In the lab, PdSe2 (Pbca) shows an electron affinity of 4.35 eV (nanostructure, 10.5 nm thick nanosheet).
Q: What does r²SCAN give for a (001)-oriented surface of palladium diselenide (PdSe₂) in C2/c (outermost layer Se, subsurface Pd, from the bulk band edges)?
A: The E_vac − E_CBM is 5.19 eV.

Q: What does r²SCAN give for the (11-20) surface of V3AsTe3 in P63/m (ending in half a plane of As over V, from the bulk band edges)?
A: The E_vac − E_CBM is 4.65 eV.

Q: What does HSE give for a (111̄)-oriented surface of Ag₂CdSnTe₃S in Cm (outermost layer Ag, subsurface Te, from the bulk band edges)?
A: The E_vac − E_CBM is 5.11 eV.

Q: What does HSE give for the (10-10) surface of Ge3N4 in P31c (ending in 2 Ge over N, from the bulk band edges)?
A: The E_vac − E_CBM is 3.34 eV.